r²SCAN predicts that ZrAs2O7 (zirconium pyroarsenate) [C2/c, monoclinic] has an ion-clamped dielectric constant (r²SCAN) of 2.91. r²SCAN gives Ca2AlTaO6 [P21/c] an ion-clamped dielectric constant (r²SCAN) of 4.00.